[r2SCAN] a-InGaZnO4 (cooling rate 270 K/ps), O atom (neighbours Ga at 1.85 Å (which has 4 O), Ga at 1.90 Å (4 O), Ga at 1.98 Å (5 O)), defect-free, quenched sample 6 (remark: not checked against measurements; a learned potential made the glass): initial-state O 1s binding-energy shift (relative to its element's mean in the defect-free film) = 0.06 eV
[PBEsol (partly with r2SCAN force constants) + T-matrix and Boltzmann transport] α-alumina [R-3c, #167], phosphorus-for-oxygen substitution, charge +5, P relaxed off the site, like an interstitial beside a vacancy, no free-carrier scattering, 1e20 defects/cm³, averaged over directions (remark: the same calculation in r2SCAN missed its lab check on dopants that give free carriers; the defect's scattering is probably a little low): lattice thermal conductivity at 300 K (free paths limited by boundaries to 20 nm) = 8.65 W/(m K), lattice thermal conductivity at 300 K (free paths limited by boundaries to 100 nm) = 12.5 W/(m K), lattice thermal conductivity at 300 K (free paths limited by boundaries to 1000 nm) = 17.9 W/(m K)
[PBEsol] otherwise H-covered Si(001)-2×1, band of the antisymmetric deformation of GeH3 bonded to Si (one mode per cell) at the reacting site after the step Ge2H6(g) → GeH3* + GeH3* (at neighbouring atoms of two dimers in one row (bare Si and bare Ge)), 2.4 nm² cell (remark: not checked against measurements; the product may have lower forms; rough, from few k-points): infrared intensity (per cell, summed over both in-plane directions) = 78 km/mol
[RPBE//rev-vdW-DF2] dissociation AlH2(Me-amd)* → AlH2* + Me-amd* on the Al/Ir-terminated IrAl(110) surface, Me-amd: N,N'-dimethylacetamidinate (remark: this method puts whole depositions too far uphill; a bond is so stretched that an adsorbate may be little more than its pieces): reaction energy (each species adsorbed separately) = 1.49 eV